DFT results

| crystal | symmetry | functional | energy of formation [eV per atom] |
|---|---|---|---|
| Ti6ON5 | C2/m | r²SCAN | -2.08 |
| NiPtGa | C2/m, no. 12 | r²SCAN | -0.48 |